First-principles data

When a (110) slab of TaTe4 [P4/mcc, No. 124] (9.2 Å slab) is calculated with DFT-r2SCAN, the mean distance to the nearest neighbour is 2.840 Å, the distance between the film's outermost nuclei is 8.463 Å and the shortest distance between two atoms is 2.804 Å.
When In substituting for Al in SrAlSi [P-6m2] (1 in 8) is calculated with DFT (LDA) (remark: doubtful: it includes the strain energy of another functional's geometry), the substitution energy is 0.2 eV.
When a (11-20) slab of Al2Ga2InAs5 [R3m, No. 160] (8.2 Å slab) is calculated with HSE06+D3(BJ), the electron affinity is 3.8 eV.
When the (110) surface of GeSiO4 [I41md] (6.5 Å film) is calculated with r2SCAN+rVV10, the electron affinity is 5.1 eV.
We ran DFT-PBE on the (11-20) surface of TaP [P-6m2] (13.1 Å film) and found that its density of states within about 0.2 eV of the Fermi level is 0.408 states/eV per atom.
We ran rVV10 on an atomically thin sheet of 1T-CrTe2 (4-layer stack) and found that its mean distance to the nearest neighbour is 2.723 Å, its height between the outermost atoms is 21.81 Å and its mean spacing of the layers is 6.208 Å.
When a neutral Sb monovacancy (next to 3 Se and 3 Te) in a sheet of Sb2SeTe2 (35-atom supercell, referenced to the pure elements) is calculated with WC (remark: doubtful: it includes the strain energy of another functional's geometry), the formation energy is 1.8 eV.
When Pb3Si2GeCl18 [R32, No. 155] is calculated with MACE-MPA-0+D3(BJ) (machine-learned potential), the formation energy is -1.2 eV per atom.